When Ni$_2$CoFe (space group I-4m2, No. 119) is calculated with MACE-MPA-0 (machine-learned potential), the lowest optical phonon at the zone centre (negative if imaginary) is 181.8 cm⁻¹.

We ran PBEsol on Nb$_2$TaZr$_2$N$_5$ (space group R3m, No. 160) and found that its lattice constant a is 3.140 Å, its lattice constant c is 38.56 Å, its density is 9.369 g/cm³ and its mean distance to the nearest neighbour is 2.206 Å.